Calculated properties

orthorhombic Al2Hf [Cmmm] by LAK → electronic DOS in a window of about ±0.2 eV centered on the Fermi energy 0.282 states/eV per atom